Simulation summary

We ran DFT (r2SCAN) on tetragonal BiAl2SbO6 (P-4, #81) and found that its net magnetic moment μ is 0.00 μB/atom.

When MgGa2S4 (I-42m) is calculated with r2SCAN+rVV10, the net magnetic moment μ is 0.00 μB/atom.

We ran DFT (r2SCAN) on orthorhombic YPb<sub>2</sub>Sn (Cmcm) and found that its net magnetic moment μ is 0.00 μB/atom.

When Ba2CaHfH2O4 (P4/mbm) is calculated with DFT (r2SCAN), the net magnetic moment μ is 0.00 μB/atom.

We ran DFT (r2SCAN) on tetragonal Cu<sub>2</sub>PtI<sub>5</sub> (I4/m) and found that its net magnetic moment μ is 0.00 μB/atom.

When monoclinic Mg<sub>3</sub>W<sub>2</sub>O<sub>8</sub>(O<sub>2</sub>) (C2/c) is calculated with r2SCAN+U, the net magnetic moment μ is 0.00 μB/atom.

When orthorhombic cuprous oxide (Aem2) is calculated with r2SCAN+U, the net magnetic moment μ is 0.00 μB/atom.

When rhombohedral RbNaSi<sub>4</sub>O<sub>9</sub> (R3) is calculated with DFT (r2SCAN), the net magnetic moment μ is 0.00 μB/atom.

We ran r2SCANh on triclinic Ca<sub>7</sub>CuZn<sub>8</sub>O<sub>16</sub> (P1) (remark: the magnetic order is undecided) and found that its net magnetic moment μ is 0.03 μB/atom.

When tetragonal RhPdGa<sub>2</sub> (P4/mmm) is calculated with DFT (r2SCAN), the net magnetic moment μ is 0.00 μB/atom.

When triclinic Li<sub>2</sub>SrMo<sub>6</sub>Se<sub>6</sub>S<sub>2</sub> (P1) is calculated with r2SCAN+rVV10, the net magnetic moment μ is 0.00 μB/atom.

When cubic hafnium (Fm-3m) is calculated with DFT (r2SCAN), the net magnetic moment μ is 0.00 μB/atom.